Computed values

crystal & space group & method & result \\
\hline
Li$_4$MnSnW$_2$O$_{12}$ & P1, #1 & r2SCAN+U & site-resolved magnetic moment (Mn) 2.53 μ_B \\
Li$_2$Ni$_3$TeO$_8$ & C2/m, #12 & r2SCAN+U & average volume per atom 10.3 Å³/atom \\
LiPd5Tl2 & I4/mmm & r2SCAN & average interband ε₂ between 800 and 2500 nm 39 \\
Ba$_3$PbUS$_6$ & R$\bar{3}$c, #167 & r2SCAN+rVV10 & E_above_hull 0.0 meV per atom; crystal binding energy relative to isolated atoms 5.10 eV/atom; theoretical density 5.50 g/cm3; energy of formation including the spin-orbit interaction -1.966 eV/atom \\